## ordered Mg0.125Zn0.875Se (F-43m, cubic), Ge_Mg center, alloy with ordered site occupancies
DD-RSH-CAM results
distance from the Ge atom to its nearest neighbour, Se (charge +2): 2.38 Å
displacement of the Ge atom from the lattice site (charge +2): 0.01 Å
distance from the Ge atom to its nearest neighbour, Se (charge 0): 2.60 Å
displacement of the Ge atom from the lattice site (charge 0): 0.22 Å